- NbMoTe4, nanosheet: optB88-vdW calculated bandgap 0.0 eV